Computed values

PBEsol run on single W adatom on the Al(111) surface whose outermost layer is one-quarter Pb (remark: not checked against measurements; the adatom is metastable, as it's lower once it enters or rearranges the surface; it may sink or react before it hops; the added element's arrangement is assumed) finished: exchange diffusion barrier with a surface atom = 0.623 eV